Simulation summary

Hf2SiO (R-3m, rhombohedral)
functional: MACE-MPA-0 (machine-learned potential)
remark: doubtful: it relaxed to a cell whose proportions differ from the given one's by over 8%
bulk modulus: 136 GPa

rubidium auride (RbAu) (Pm-3m, cubic)
functional: PBE
bulk modulus: 10 GPa